{"compound": "rhombohedral AlCuPdBa", "space_group": "#160", "method": "HSE06", "remark": "without LO-TO splitting", "highest zone-center phonon frequency [cm-1]": 274}